Calculated properties

With Stillinger-Weber (force field), we obtain for HgZn2S2Te (space group I-4m2) a volume of 24.5 Å³ per atom. Calculations on Cu7Ti (space group Fm-3m) with PET-OMat-S (machine-learned potential) yield a volume of 12.6 Å³ per atom.